DFT (LDA) run on ordered AgSn0.5Ge0.5SiP3 [P1], P1-type order, 43% pairs of dissimilar atoms (remark: doubtful: it includes the strain energy of another functional's geometry) finished: E_form = -0.04 eV per atom
HLE17 run on Mg2SnCdS4 [C2/m] finished: effective mass of electrons = 0.38 m_0
GAM run on Al4In3AsSb6 [R3m] (remark: doubtful: it includes the strain energy of another functional's geometry) finished: E_form = 0.22 eV per atom
DFT (PBEsol) run on Hg3BeSe2Te2 [Cmm2] finished: volume = 28.2 Å³/atom
DFT (r2SCAN) run on Pb2Pd2U [I4/mmm] finished: density of states N(E) averaged over approximately EF ± 0.4 eV = 0.780 states/eV per atom, maximum local spin moment = 2.971 μ_B
hybrid DFT (HSE06) run on Ga6BAs7 [R3m] (remark: doubtful: it includes the strain energy of another functional's geometry) finished: E_form = -0.32 eV per atom
PET-OMat-S (machine-learned potential) run on TaTiGe [P4/nmm] finished: elastic stiffness coefficient c11 = 157.5 GPa, elastic stiffness coefficient c12 = 182.4 GPa, elastic stiffness coefficient c13 = 81.45 GPa, elastic stiffness coefficient c33 = 295.9 GPa, elastic stiffness coefficient c44 = 40.64 GPa
DFT (PBEsol) run on Cu2ZrSe2Te [Imm2] finished: E_form = -0.44 eV per atom
DFT (r2SCAN) run on AlHfMg2 [P4/mmm], keeping the Mg2HfIn lattice finished: density of states N(E) averaged over approximately EF ± 0.2 eV = 0.414 states/eV per atom, average Fermi velocity = 5.567 10⁵ m/s
HSE06+D3 run on WSSe [P3m1], P3m1-type order, 13% pairs of dissimilar atoms finished: volume = 19.1 Å³/atom
DFT (PBEsol) run on NbZrHfN2 [R3m] finished: density of states N(E) averaged over approximately EF ± 0.2 eV = 0.358 states/eV per atom
DD-r²SCANH run on RbAgSiCl6 [P312] finished: computed electronic band gap = 6.24 eV
DFT (r2SCAN) run on AlGa4BAs6 [P3m1] finished: volume = 21.3 Å³/atom
SevenNet-0 (machine-learned potential) run on Fe2ZrB4 [Immm] finished: isotropic shear modulus μ (Hill approximation) = 67.20 GPa, Young's modulus (Voigt–Reuss–Hill average) = 184.1 GPa, isotropic Poisson ratio (VRH) = 0.370, vL (polycrystal) = 7.166 km s⁻¹, vt (polycrystal) = 3.259 km s⁻¹, Debye temperature from elastic constants = 521.5 K
DFT (PBEsol) run on LaPdInGa2 [Imm2], +4.5% biaxial strain in the (100) plane, other dimensions held finished: density of states N(E) averaged over approximately EF ± 0.2 eV = 0.548 states/eV per atom, strain-induced change in total energy = 46.54 meV per atom, average in-plane stress (tensile positive) = 7.108 GPa
BLYP run on MgHg3Se3Te [Amm2] finished: volume = 33.3 Å³/atom